First-principles data

[B2GP-PLYP-D3(BJ)//ωB97X-D3(BJ)] gas-phase dissociation BCl2(NHtBu) → BCl(NHtBu) + Cl (remark: not checked against measurements): bond dissociation energy at 0 K = 5.04 eV
[RPBE on r2SCAN+rVV10 geometries] one V atom on free-standing pristine monolayer 1H-MoSe2 (remark: the same calculation in r2SCAN+rVV10 missed its lab check): binding energy (at its deepest site, against the free atom, positive if bound) = 1.79 eV
[RPBE on r2SCAN geometries] hexagonal Ru in No. 194, sodium substitutional (remark: not checked against measurements): solution energy (against bulk Na) = 3.20 eV
[ωB97M-V/C-PCM//B3LYP-D4 with no outer waters] the aqueous equilibrium [Fe(CN)2(H2O)4] + CN⁻ ⇌ [Fe(CN)3(H2O)3]⁻ + H2O, ligand, in any protonation state: cyanide (remark: the same calculation in ωB97M-V/SMD missed its lab check; a species may have a lower form): log10 of the binding constant at 25 °C = 4.9